Fe2CrMn [#225] was studied in SOGGA11 (remark: without LO-TO splitting), where its highest-frequency Γ mode without LO–TO splitting equals 247 cm-1.
Within DFT-r2SCAN, TaRuCo2 [#123] (uniaxial strain ε = -1.2% along [100]) (remark: without LO-TO splitting) is found to have a highest-frequency Γ mode without LO–TO splitting of 246 cm-1.
Fe2InSi [P4/mmm] was studied in MACE-MPA-0 (machine-learned potential) (remark: without LO-TO splitting), where its highest-frequency Γ mode without LO–TO splitting equals 285 cm-1.
Within MACE-MPA-0 (machine-learned potential), Au3Cu2 [#164] (remark: without LO-TO splitting) is found to have a highest-frequency Γ mode without LO–TO splitting of 183 cm-1.
Co6Ag [#12] was studied in MACE-MPA-0 (machine-learned potential) (remark: without LO-TO splitting), where its highest-frequency Γ mode without LO–TO splitting equals 222 cm-1.
chalcopyrite AuInS2 was studied in PET-OMat-S (machine-learned potential) (remark: without LO-TO splitting), where its highest-frequency Γ mode without LO–TO splitting equals 290 cm-1.
Within DFT-PBEsol, CsRbZn2Bi2 [P4mm] (remark: without LO-TO splitting) is found to have a highest-frequency Γ mode without LO–TO splitting of 150 cm-1.
Sr2Ni3 [P-3m1] was studied in DFT-r2SCAN (remark: without LO-TO splitting), where its highest-frequency Γ mode without LO–TO splitting equals 262 cm-1.
Cu2CdSiS3Te [#8] was studied in PET-MAD-S 1.6 (machine-learned potential) (remark: without LO-TO splitting), where its highest-frequency Γ mode without LO–TO splitting equals 467 cm-1.
Within PET-OMAD-S (machine-learned potential), Sc3Ti2N4 [#166] (remark: without LO-TO splitting) is found to have a highest-frequency Γ mode without LO–TO splitting of 614 cm-1.
Within optB88-vdW, COTe [#160] (at 0.5 GPa) (remark: without LO-TO splitting) is found to have a highest-frequency Γ mode without LO–TO splitting of 1865 cm-1.
Within DFT-PBEsol, ordered Ge0.5Si0.5O2 [#109] (ε_biax = +3% in the (001) plane, all other strains zero) (remark: without LO-TO splitting) is found to have a highest-frequency Γ mode without LO–TO splitting of 809 cm-1.